Simulation summary

When Li2InPS4 in I-42m is calculated with r2SCAN, the magnetic moment per atom is 0.00 μB per atom.